Computed values

Ti2AgCu3 (P3m1), (11-20) surface, 4.0 Å film by PBEsol -> density of states within about 0.2 eV of the Fermi level 0.961 states/eV per atom
BaPtAuAs2 (P4/nmm) by HSE06 -> density of states within about 0.4 eV of the Fermi level 0.264 states/eV per atom